Simulation summary

compound & space group & system & theory & remark & result \\
\hline
orthorhombic CdPt$_{2}$Ca$_{2}$ & Immm, #71 & (011) single crystal, in-plane transport perpendicular to [100], fully diffuse surface scattering (p = 0) & r2SCAN + a Boltzmann size-effect model & not checked against measurements; its bulk resistivity comes from a calculation that missed its lab check & square-wire resistivity at 295 K (5 nm wide) 45.6 μΩ cm; square-wire resistivity at 295 K (10 nm wide) 29.4 μΩ cm; square-wire resistivity at 295 K (20 nm wide) 21.0 μΩ cm \\
orthorhombic CoYGe$_{2}$ & Cmcm, #63 & single-crystalline, specularity parameter p = 0, average over crystal orientations & r2SCAN + SOC + a Boltzmann size-effect model & not checked against measurements; its bulk resistivity comes from a calculation that missed its lab check & square-wire resistivity at 295 K (5 nm wide) 72.8 μΩ cm; square-wire resistivity at 295 K (10 nm wide) 51.0 μΩ cm; square-wire resistivity at 295 K (20 nm wide) 40.3 μΩ cm; square-wire resistivity at 295 K (50 nm wide) 34.3 μΩ cm \\
orthorhombic Rh$_{3}$Li & Imm2, #44 & (101) single crystal, in-plane transport perpendicular to [11$\bar{1}$], fully diffuse surface scattering (p = 0) & r2SCAN + a Boltzmann size-effect model & not checked against measurements; its bulk resistivity comes from a calculation that missed its lab check & square-wire resistivity at 295 K (5 nm wide) 29.8 μΩ cm; square-wire resistivity at 295 K (10 nm wide) 21.1 μΩ cm; square-wire resistivity at 295 K (20 nm wide) 16.9 μΩ cm \\